With r2SCAN meta-GGA, we obtain for the (10-10) surface of CdMgS3Zn (No. 186) (thickness t = 6.9 Å) an ionization potential of 4.7 eV. With SevenNet-0 (machine-learned potential), we obtain for Co5IrSc6 (No. 65) a ΔHf of -0.5 eV atom⁻¹. With vdW-DF, we obtain for the (010) surface of Ga2InP2Sb (No. 8) (thickness t = 4.1 Å) an E_vac − E_CBM of 3.4 eV. With HISS, we obtain for the (010) surface of Cu2O3 (No. 43) (thickness t = 5.9 Å) an ionization potential of 8.5 eV. With DFT (PBEsol), we obtain for VNbCSn (P-6m2) a ΔHf of -0.5 eV atom⁻¹. With HSE06 hybrid DFT, we obtain for the (110) surface of CaZn5Zr4 (No. 123) (thickness t = 4.7 Å) an electron work function of 3.7 eV. Calculations on the (100) surface of AgAl2Zr2 (No. 127) (thickness t = 9.9 Å) with r2SCAN meta-GGA yield a mean nearest-neighbour (NN) spacing of 2.690 angstrom, a vertical distance between the film's topmost and bottommost nuclei of 8.825 angstrom and a shortest interatomic contact of 2.562 angstrom. Calculations on Fe_Rh in Al3Hf2Rh (No. 166) (sublattice concentration 1/4) with HSE06 hybrid DFT yield a substitutional energy of 2.1 eV. With HSE06 hybrid DFT, we obtain for Hg_Ag in Ag2La2O5 (No. 12) (sublattice concentration 1/8) (remark: doubtful: it includes the strain energy of another functional's geometry) a substitutional energy of -0.4 eV. With HSE06 hybrid DFT, we obtain for a (110)-oriented film of Al3Pt2Rh (~8 Å thick, outermost Al replaced by Ru) a total magnetic moment per atom of 0.6 μ_B/atom. Calculations on Hf6PdSb (No. 200) with r2SCAN meta-GGA yield a ΔHf of -0.3 eV atom⁻¹. Calculations on Mg_Sc in Cu2O4Sc (No. 15) (sublattice concentration 1/4) with DFT (PBEsol) (remark: doubtful: it relaxed to a cell whose proportions differ from the given one's by over 8%) yield a DOS near EF (about ±0.4 eV) of 0.431 states/eV per atom, a spin polarization P close to the Fermi level of 11.38 %, a total spin magnetic moment of the cell of 1.362 Bohr magnetons and a largest local magnetic moment (spin contribution) of 0.209 Bohr magnetons. Calculations on neutral V_Cd (site 4 of 6) in Cd3MgS3Te (No. 8) (calculated in a cell of 32 atoms) with sX-LDA yield a calculated largest gap near EF of 1.475 eV and a calculated HOMO-LUMO gap of 1.475 eV. With DFT (PBEsol), we obtain for HfO3Zn (No. 148) a mean atomic volume of 11 Å^3/atom. Calculations on the (110) surface of F6PbZr (No. 67) (thickness t = 12.5 Å) with DFT (PBEsol) yield a surface energy of 0.3 J/m^2. Calculations on InPd2Zr (No. 225) with DFT-LDA yield a DOS near EF (about ±0.2 eV) of 0.675 states/eV per atom and a ⟨vF⟩ of 4.120 10⁵ m/s.